reaction Ru(cyclo[CH2CHCHCHCHCH])(cymene)* → Ru(cymene)* + cyclo[CH2CHCHCHCHCH]* on Ru(10-11), cymene: p-cymene | harmonic transition-state theory on RPBE//rev-vdW-DF2 (remark: the barrier may be too low, as DFT didn't follow the whole path; the barrier may be far too high, as the path may not begin at the reactant's lowest pose) | 200 °C forward rate constant, log10(k/s⁻¹) 7.8 | 300 °C forward rate constant, log10(k/s⁻¹) 8.8 | 400 °C forward rate constant, log10(k/s⁻¹) 9.5 | base-10 logarithm of the per-site reverse rate constant in s⁻¹ at 300 °C and unit coverages -4.5
MoOBr₂* → MoBr₂* + O* on Mo(110) | harmonic transition-state theory on rev-vdW-DF2 (remark: this method missed its lab check on barriers; the saddle has no imaginary mode on a rigid slab; the barrier may be too low, as DFT didn't follow the whole path) | 200 °C forward rate constant, log10(k/s⁻¹) 12.2 | 300 °C forward rate constant, log10(k/s⁻¹) 12.2 | 400 °C forward rate constant, log10(k/s⁻¹) 12.2 | base-10 logarithm of the per-site reverse rate constant in s⁻¹ at 300 °C and unit coverages 6.4
Al(CH₃)F₂* → Al(CH₃)F* + F* on Rh(111) | harmonic transition-state theory on rev-vdW-DF2 (remark: this method missed its lab check on barriers; the saddle has no imaginary mode on a rigid slab) | 200 °C forward rate constant, log10(k/s⁻¹) 1.4 | 300 °C forward rate constant, log10(k/s⁻¹) 3.5 | 400 °C forward rate constant, log10(k/s⁻¹) 5.0 | base-10 logarithm of the per-site reverse rate constant in s⁻¹ at 300 °C and unit coverages 10.2 | log10 of the reactive uptake coefficient per gas-surface collision at T = 300 °C -3.3
NH₃* + Cl* → NH₂* + HCl* step on the (111) surface of Ir | harmonic transition-state theory on RPBE//rev-vdW-DF2 | log10 of the site-normalized forward rate constant in s⁻¹ at unit coverages, 200 °C -5.6 | log10 of the site-normalized forward rate constant in s⁻¹ at unit coverages, 300 °C -2.5 | log10 of the site-normalized forward rate constant in s⁻¹ at unit coverages, 400 °C -0.3 | base-10 logarithm of the per-site reverse rate constant in s⁻¹ at 300 °C and unit coverages 8.1
*Mo(NH)F + *H → *Mo(NH) + *HF over Mo/N-terminated β-phase Mo₂N(001) | harmonic transition-state theory on RPBE//rev-vdW-DF2 (remark: the barrier may be far too high, as the path may not begin at the reactant's lowest pose) | log10 of the site-normalized forward rate constant in s⁻¹ at unit coverages, 200 °C -13.6 | log10 of the site-normalized forward rate constant in s⁻¹ at unit coverages, 300 °C -8.8 | log10 of the site-normalized forward rate constant in s⁻¹ at unit coverages, 400 °C -5.4